Calculated properties

When LaCoAl4 [Pmma] (r2SCAN-relaxed structure, b < c < a) is calculated with PBEsol + Boltzmann transport with a constant mean free path (remark: not checked against measurements), the transverse orbital magnetoresistance Δρ/ρ at Bλ = 100 T nm (averaged over three axes) is 3.6 %, the transverse orbital magnetoresistance Δρ/ρ at Bλ = 1000 T nm (averaged over three axes) is 90 %, the relative resistivity change from orbital motion in a longitudinal magnetic field, averaged over three axes at Bℓ = 100 T nm is 0.89 % and the relative resistivity change from orbital motion in a longitudinal magnetic field, averaged over three axes at Bℓ = 1000 T nm is 9.2 %. When L21 Ni2VGa (DFT-r2SCAN optimised crystal structure) is calculated with PBEsol + Boltzmann transport with a constant mean free path (remark: not checked against measurements; the lattice has imaginary phonons at 295 K in one or more functionals), the transverse orbital magnetoresistance Δρ/ρ at Bλ = 100 T nm (averaged over three axes) is 0.64 %, the transverse orbital magnetoresistance Δρ/ρ at Bλ = 1000 T nm (averaged over three axes) is 36 %, the relative resistivity change from orbital motion in a longitudinal magnetic field, averaged over three axes at Bℓ = 100 T nm is 0.23 % and the relative resistivity change from orbital motion in a longitudinal magnetic field, averaged over three axes at Bℓ = 1000 T nm is 4.9 %. We ran r2SCAN + Boltzmann transport with a constant mean free path on shandite-type Ni3In2S2 (DFT-r2SCAN optimised crystal structure) (remark: not checked against measurements) and found that its transverse orbital magnetoresistance Δρ/ρ at Bλ = 100 T nm (averaged over three axes) is 2.8 %, its transverse orbital magnetoresistance Δρ/ρ at Bλ = 1000 T nm (averaged over three axes) is 60 %, its relative resistivity change from orbital motion in a longitudinal magnetic field, averaged over three axes at Bℓ = 100 T nm is 2.5 % and its relative resistivity change from orbital motion in a longitudinal magnetic field, averaged over three axes at Bℓ = 1000 T nm is 41 %. We ran PBEsol + Boltzmann transport with a constant mean free path on HfRuSi [P-62m] (r2SCAN structure) (remark: not checked against measurements) and found that its transverse orbital magnetoresistance Δρ/ρ at Bλ = 100 T nm (averaged over three axes) is 1.8 %, its transverse orbital magnetoresistance Δρ/ρ at Bλ = 1000 T nm (averaged over three axes) is 57 %, its relative resistivity change from orbital motion in a longitudinal magnetic field, averaged over three axes at Bℓ = 100 T nm is 0.69 % and its relative resistivity change from orbital motion in a longitudinal magnetic field, averaged over three axes at Bℓ = 1000 T nm is 13 %. We ran LAK + Boltzmann transport with a constant mean free path on Nb2Be17 [R-3m] (DFT-r2SCAN optimised crystal structure) (remark: not checked against measurements) and found that its transverse orbital magnetoresistance Δρ/ρ at Bλ = 100 T nm (averaged over three axes) is 1.8 %, its transverse orbital magnetoresistance Δρ/ρ at Bλ = 1000 T nm (averaged over three axes) is 45 %, its relative resistivity change from orbital motion in a longitudinal magnetic field, averaged over three axes at Bℓ = 100 T nm is 1.2 % and its relative resistivity change from orbital motion in a longitudinal magnetic field, averaged over three axes at Bℓ = 1000 T nm is 34 %. We ran r2SCAN + Boltzmann transport with a constant mean free path on Mg2Ga5 [I4/mmm] (DFT-r2SCAN optimised crystal structure) (remark: not checked against measurements) and found that its transverse orbital magnetoresistance Δρ/ρ at Bλ = 100 T nm (averaged over three axes) is 3.4 %, its transverse orbital magnetoresistance Δρ/ρ at Bλ = 1000 T nm (averaged over three axes) is 68 %, its relative resistivity change from orbital motion in a longitudinal magnetic field, averaged over three axes at Bℓ = 100 T nm is 1.5 % and its relative resistivity change from orbital motion in a longitudinal magnetic field, averaged over three axes at Bℓ = 1000 T nm is 23 %. We ran r2SCAN + SOC + Boltzmann transport with a constant mean free path on BiReO4 [Cmcm] (r2SCAN structure, axes a < c < b) (remark: not checked against measurements) and found that its transverse orbital magnetoresistance Δρ/ρ at Bλ = 100 T nm (averaged over three axes) is 0.82 %, its transverse orbital magnetoresistance Δρ/ρ at Bλ = 1000 T nm (averaged over three axes) is 26 %, its relative resistivity change from orbital motion in a longitudinal magnetic field, averaged over three axes at Bℓ = 100 T nm is 0.31 % and its relative resistivity change from orbital motion in a longitudinal magnetic field, averaged over three axes at Bℓ = 1000 T nm is 6.8 %. We ran r2SCAN + Boltzmann transport with a constant mean free path on BaBi3 [Pm-3m] (r2SCAN structure) (remark: not checked against measurements; without dispersion, so weakly bound layers or chains may lie too far apart; the lattice has imaginary phonons at 295 K in one or more functionals) and found that its transverse orbital magnetoresistance Δρ/ρ at Bλ = 100 T nm (averaged over three axes) is 2.1 %, its transverse orbital magnetoresistance Δρ/ρ at Bλ = 1000 T nm (averaged over three axes) is 45 %, its relative resistivity change from orbital motion in a longitudinal magnetic field, averaged over three axes at Bℓ = 100 T nm is 0.89 % and its relative resistivity change from orbital motion in a longitudinal magnetic field, averaged over three axes at Bℓ = 1000 T nm is 15 %. When LiGa [Fd-3m] (r2SCAN structure) is calculated with r2SCAN + Boltzmann transport with a constant mean free path (remark: not checked against measurements), the transverse orbital magnetoresistance Δρ/ρ at Bλ = 100 T nm (averaged over three axes) is 6.7 %, the transverse orbital magnetoresistance Δρ/ρ at Bλ = 1000 T nm (averaged over three axes) is 200 %, the relative resistivity change from orbital motion in a longitudinal magnetic field, averaged over three axes at Bℓ = 100 T nm is 4.1 % and the relative resistivity change from orbital motion in a longitudinal magnetic field, averaged over three axes at Bℓ = 1000 T nm is 76 %. When Chevrel-phase LaMo6S8 (DFT-r2SCAN optimised crystal structure) is calculated with PBEsol + Boltzmann transport with a constant mean free path (remark: not checked against measurements), the transverse orbital magnetoresistance Δρ/ρ at Bλ = 100 T nm (averaged over three axes) is 1.4 %, the transverse orbital magnetoresistance Δρ/ρ at Bλ = 1000 T nm (averaged over three axes) is 37 %, the relative resistivity change from orbital motion in a longitudinal magnetic field, averaged over three axes at Bℓ = 100 T nm is 0.59 % and the relative resistivity change from orbital motion in a longitudinal magnetic field, averaged over three axes at Bℓ = 1000 T nm is 19 %. We ran PBEsol + Boltzmann transport with a constant mean free path on Lu5Ir3 [P63/mcm] (r2SCAN structure) (remark: not checked against measurements) and found that its transverse orbital magnetoresistance Δρ/ρ at Bλ = 100 T nm (averaged over three axes) is 3.4 %, its transverse orbital magnetoresistance Δρ/ρ at Bλ = 1000 T nm (averaged over three axes) is 76 %, its relative resistivity change from orbital motion in a longitudinal magnetic field, averaged over three axes at Bℓ = 100 T nm is 1.9 % and its relative resistivity change from orbital motion in a longitudinal magnetic field, averaged over three axes at Bℓ = 1000 T nm is 24 %. We ran PBEsol + Boltzmann transport with a constant mean free path on Li2RhGa [F-43m] (DFT-r2SCAN optimised crystal structure) (remark: not checked against measurements) and found that its transverse orbital magnetoresistance Δρ/ρ at Bλ = 100 T nm (averaged over three axes) is 0.60 %, its transverse orbital magnetoresistance Δρ/ρ at Bλ = 1000 T nm (averaged over three axes) is 20 %, its relative resistivity change from orbital motion in a longitudinal magnetic field, averaged over three axes at Bℓ = 100 T nm is 0.22 % and its relative resistivity change from orbital motion in a longitudinal magnetic field, averaged over three axes at Bℓ = 1000 T nm is 5.4 %. We ran r2SCAN + Boltzmann transport with a constant mean free path on β-SrSi2 [I4_1/amd] (DFT-r2SCAN optimised crystal structure) (remark: not checked against measurements) and found that its transverse orbital magnetoresistance Δρ/ρ at Bλ = 100 T nm (averaged over three axes) is 2.4 %, its transverse orbital magnetoresistance Δρ/ρ at Bλ = 1000 T nm (averaged over three axes) is 50 %, its relative resistivity change from orbital motion in a longitudinal magnetic field, averaged over three axes at Bℓ = 100 T nm is 1.2 % and its relative resistivity change from orbital motion in a longitudinal magnetic field, averaged over three axes at Bℓ = 1000 T nm is 21 %. We ran r2SCAN + SOC + Boltzmann transport with a constant mean free path on L12 ZrRh3 (DFT-r2SCAN optimised crystal structure) (remark: not checked against measurements) and found that its transverse orbital magnetoresistance Δρ/ρ at Bλ = 100 T nm (averaged over three axes) is 0.29 %, its transverse orbital magnetoresistance Δρ/ρ at Bλ = 1000 T nm (averaged over three axes) is 17 %, its relative resistivity change from orbital motion in a longitudinal magnetic field, averaged over three axes at Bℓ = 100 T nm is 0.10 % and its relative resistivity change from orbital motion in a longitudinal magnetic field, averaged over three axes at Bℓ = 1000 T nm is 3.2 %. We ran LAK + Boltzmann transport with a constant mean free path on Nb2B3 [Cmcm] (DFT-r2SCAN optimised structure, c_0 < a_0 < b_0) (remark: not checked against measurements) and found that its transverse orbital magnetoresistance Δρ/ρ at Bλ = 100 T nm (averaged over three axes) is 2.1 %, its transverse orbital magnetoresistance Δρ/ρ at Bλ = 1000 T nm (averaged over three axes) is 50 %, its relative resistivity change from orbital motion in a longitudinal magnetic field, averaged over three axes at Bℓ = 100 T nm is 1.0 % and its relative resistivity change from orbital motion in a longitudinal magnetic field, averaged over three axes at Bℓ = 1000 T nm is 19 %. When Cu3Au-type HfIr3 (DFT-r2SCAN optimised crystal structure) is calculated with PBEsol + Boltzmann transport with a constant mean free path (remark: not checked against measurements), the transverse orbital magnetoresistance Δρ/ρ at Bλ = 100 T nm (averaged over three axes) is 0.94 %, the transverse orbital magnetoresistance Δρ/ρ at Bλ = 1000 T nm (averaged over three axes) is 31 %, the relative resistivity change from orbital motion in a longitudinal magnetic field, averaged over three axes at Bℓ = 100 T nm is 0.43 % and the relative resistivity change from orbital motion in a longitudinal magnetic field, averaged over three axes at Bℓ = 1000 T nm is 7.2 %. We ran HSE06 + Boltzmann transport with a constant mean free path on B2 ScCu [Pm-3m] (r2SCAN structure) (remark: not checked against measurements) and found that its transverse orbital magnetoresistance Δρ/ρ at Bλ = 100 T nm (averaged over three axes) is 0.93 %, its transverse orbital magnetoresistance Δρ/ρ at Bλ = 1000 T nm (averaged over three axes) is 20 %, its relative resistivity change from orbital motion in a longitudinal magnetic field, averaged over three axes at Bℓ = 100 T nm is 0.36 % and its relative resistivity change from orbital motion in a longitudinal magnetic field, averaged over three axes at Bℓ = 1000 T nm is 6.9 %. When BaAl2Ge2 [Pnma] (r2SCAN-relaxed structure, b < a < c) is calculated with r2SCAN + Boltzmann transport with a constant mean free path (remark: not checked against measurements; its Fermi surface is small, so slight doping could change this greatly), the transverse orbital magnetoresistance Δρ/ρ at Bλ = 100 T nm (averaged over three axes) is 4.7 %, the transverse orbital magnetoresistance Δρ/ρ at Bλ = 1000 T nm (averaged over three axes) is 240 %, the relative resistivity change from orbital motion in a longitudinal magnetic field, averaged over three axes at Bℓ = 100 T nm is 0.70 % and the relative resistivity change from orbital motion in a longitudinal magnetic field, averaged over three axes at Bℓ = 1000 T nm is 7.0 %. We ran r2SCAN + Boltzmann transport with a constant mean free path on Ca5Pd6Ge6 [Im-3m] (DFT-r2SCAN optimised crystal structure) (remark: not checked against measurements) and found that its transverse orbital magnetoresistance Δρ/ρ at Bλ = 100 T nm (averaged over three axes) is 2.6 %, its transverse orbital magnetoresistance Δρ/ρ at Bλ = 1000 T nm (averaged over three axes) is 58 %, its relative resistivity change from orbital motion in a longitudinal magnetic field, averaged over three axes at Bℓ = 100 T nm is 1.4 % and its relative resistivity change from orbital motion in a longitudinal magnetic field, averaged over three axes at Bℓ = 1000 T nm is 14 %. We ran r2SCAN + Boltzmann transport with a constant mean free path on LaNi2Sn2 [I4/mmm] (r2SCAN structure) (remark: not checked against measurements) and found that its transverse orbital magnetoresistance Δρ/ρ at Bλ = 100 T nm (averaged over three axes) is 0.99 %, its transverse orbital magnetoresistance Δρ/ρ at Bλ = 1000 T nm (averaged over three axes) is 21 %, its relative resistivity change from orbital motion in a longitudinal magnetic field, averaged over three axes at Bℓ = 100 T nm is 0.37 % and its relative resistivity change from orbital motion in a longitudinal magnetic field, averaged over three axes at Bℓ = 1000 T nm is 8.3 %. We ran PBEsol + Boltzmann transport with a constant mean free path on Pt5ZnP [P4/mmm] (DFT-r2SCAN optimised crystal structure) (remark: not checked against measurements) and found that its transverse orbital magnetoresistance Δρ/ρ at Bλ = 100 T nm (averaged over three axes) is 1.4 %, its transverse orbital magnetoresistance Δρ/ρ at Bλ = 1000 T nm (averaged over three axes) is 30 %, its relative resistivity change from orbital motion in a longitudinal magnetic field, averaged over three axes at Bℓ = 100 T nm is 0.39 % and its relative resistivity change from orbital motion in a longitudinal magnetic field, averaged over three axes at Bℓ = 1000 T nm is 11 %. When Lu3Pd2Ga9 [Immm] (r²SCAN geometry, a < b < c setting) is calculated with HSE06 + Boltzmann transport with a constant mean free path (remark: not checked against measurements), the transverse orbital magnetoresistance Δρ/ρ at Bλ = 100 T nm (averaged over three axes) is 3.6 %, the transverse orbital magnetoresistance Δρ/ρ at Bλ = 1000 T nm (averaged over three axes) is 84 %, the relative resistivity change from orbital motion in a longitudinal magnetic field, averaged over three axes at Bℓ = 100 T nm is 1.3 % and the relative resistivity change from orbital motion in a longitudinal magnetic field, averaged over three axes at Bℓ = 1000 T nm is 17 %. When CaIr2Ge2 [I4/mmm] (DFT-r2SCAN optimised crystal structure) is calculated with r2SCAN + Boltzmann transport with a constant mean free path (remark: not checked against measurements), the transverse orbital magnetoresistance Δρ/ρ at Bλ = 100 T nm (averaged over three axes) is 0.45 %, the transverse orbital magnetoresistance Δρ/ρ at Bλ = 1000 T nm (averaged over three axes) is 16 %, the relative resistivity change from orbital motion in a longitudinal magnetic field, averaged over three axes at Bℓ = 100 T nm is 0.17 % and the relative resistivity change from orbital motion in a longitudinal magnetic field, averaged over three axes at Bℓ = 1000 T nm is 7.5 %. When HfNi2Si2 [I4/mmm] (DFT-r2SCAN optimised crystal structure) is calculated with PBEsol + Boltzmann transport with a constant mean free path (remark: not checked against measurements), the transverse orbital magnetoresistance Δρ/ρ at Bλ = 100 T nm (averaged over three axes) is 0.77 %, the transverse orbital magnetoresistance Δρ/ρ at Bλ = 1000 T nm (averaged over three axes) is 25 %, the relative resistivity change from orbital motion in a longitudinal magnetic field, averaged over three axes at Bℓ = 100 T nm is 0.38 % and the relative resistivity change from orbital motion in a longitudinal magnetic field, averaged over three axes at Bℓ = 1000 T nm is 16 %.